DFT results

Si2Cl6 adsorbed on Si-terminated IrSi(011) (axes b < a < c) precovered with 7.6 Cl per nm², 1.57 nm² cell
functional: rev-vdW-DF2
net Bader charge on the adsorbate: 0.01 e
work function change on adsorption: -0.03 eV
highest harmonic wavenumber of the adsorbate: 595 cm-1

CHF3 adsorbed on bare GaAs(110), coverage 0.74 per nm², intact
functional: r²SCAN+rVV10
net Bader charge on the adsorbate: -0.04 e
vacuum level shift on adsorption: -0.06 eV

H2O2 adsorbed on the Mo(110) surface precovered with 8.9 × 10^14 Cl atoms/cm², 1.12 nm² cell
functional: rev-vdW-DF2
remark: an adsorbed state may be short-lived; only a state on top of the layer, and a chemisorbed one may have been missed
net Bader charge on the adsorbate: -0.02 e
work function change on adsorption: 0.16 eV
highest harmonic wavenumber of the adsorbate: 3599 cm-1

RuCp2 adsorbate on the bare Ru(10-10) surface, coverage 1.09 per nm², intact
functional: r²SCAN+rVV10
remark: at best metastable, as a reacted form is lower in r2SCAN+rVV10
net Bader charge on the adsorbate: -0.04 e
work function change on adsorption: -1.25 eV

MeOH adsorbed on α-cristobalite SiO2(101) with 4.9 NH2 per nm², coverage 0.61 per nm², intact
functional: r²SCAN+rVV10
remark: the surface is metastable, as it has a lower form
net Bader charge on the adsorbate: -0.03 e
vacuum level shift on adsorption: 0.38 eV

PH3 on a GaN(10-10) slab terminated by one NH2 per top Ga atom and one H per top N atom, coverage 1.01 per nm², intact
functional: r²SCAN+rVV10
net Bader charge on the adsorbate: -0.01 e
vacuum level shift on adsorption: 0.12 eV

incoming O atom adsorbed on Ir(111) with 7.8 CO per nm² already on the surface, 1.03 nm² cell
functional: rev-vdW-DF2
net Bader charge on the adsorbate: -0.77 e
work function change on adsorption: 0.02 eV
highest harmonic wavenumber of the adsorbate: 498 cm-1

adsorbed Rh(C2H4)2(acac) on rhodium (111) carrying 7.6 CO/nm², 1.57 nm² cell, acac: acetylacetonate
functional: rev-vdW-DF2
net Bader charge on the adsorbate: 0.09 e
work function change on adsorption: -1.12 eV
highest harmonic wavenumber of the adsorbate: 3195 cm-1

Al(C2H5) on θ-CuAl2(101), Al/Cu termination
functional: rev-vdW-DF2
net Bader charge on the adsorbate: 0.45 e
work function change on adsorption (one adsorbate per 1.41 nm²): -0.13 eV
highest harmonic wavenumber of the adsorbate: 2983 cm-1

Al(C2H5)I adsorbed on Al/Cu-terminated η2-CuAl(001) (axes b < c < a)
functional: rev-vdW-DF2
net Bader charge on the adsorbate: -0.02 e
work function change on adsorption (one adsorbate per 1.23 nm²): 0.14 eV
highest harmonic wavenumber of the adsorbate: 2974 cm-1

CHC adsorbed on Mo/Si-terminated tetragonal MoSi2(110)
functional: rev-vdW-DF2
net Bader charge on the adsorbate: -1.71 e
work function change on adsorption (one adsorbate per 1.25 nm²): -0.01 eV
highest harmonic wavenumber of the adsorbate: 2953 cm-1

CoCp(CO)2 adsorbed on Co/Si-terminated CoSi(100) precovered with 14.1 Si per nm², 1.56 nm² cell
functional: rev-vdW-DF2
remark: the surface itself rearranges
net Bader charge on the adsorbate: -2.10 e
work function change on adsorption: -0.40 eV
highest harmonic wavenumber of the adsorbate: 3158 cm-1

atomic C on NiSi2(111), Si termination, precovered by 15.6 Si per nm², 1.15 nm² cell
functional: rev-vdW-DF2
remark: the surface itself rearranges; an adsorbed state may be short-lived
net Bader charge on the adsorbate: -2.39 e
work function change on adsorption: -0.05 eV
highest harmonic wavenumber of the adsorbate: 856 cm-1

WOF4 on the Si-terminated (112) surface of tetragonal WSi2 bearing 3.2 N(CH3)2 species per nm², 1.24 nm² cell
functional: rev-vdW-DF2
net Bader charge on the adsorbate: -0.88 e
work function change on adsorption: 0.66 eV
highest harmonic wavenumber of the adsorbate: 822 cm-1

Pt(MeCp)Me3 adsorbed on bare rutile TiO2(110), coverage 0.87 per nm², intact
functional: r²SCAN+rVV10
net Bader charge on the adsorbate: 0.09 e
vacuum level shift on adsorption: -0.93 eV

Al(N(CH3)2)3 adsorbed on Al-terminated RuAl(100) precovered with 6.2 CO per nm², 1.61 nm² cell
functional: rev-vdW-DF2
remark: an adsorbed state may be short-lived
net Bader charge on the adsorbate: 0.21 e
work function change on adsorption: 0.11 eV
highest harmonic wavenumber of the adsorbate: 3019 cm-1

SiHI2 adsorbed on Ni/Si-terminated NiSi(111) precovered with 1.9 Me-amd per nm², 1.54 nm² cell, Me-amd: N,N'-dimethylacetamidinate
functional: rev-vdW-DF2
remark: the layer rearranges into a higher form than its reference, and a lower one may exist; the search may have missed a lower arrangement of the layer
net Bader charge on the adsorbate: -0.46 e
work function change on adsorption: 0.08 eV
highest harmonic wavenumber of the adsorbate: 2073 cm-1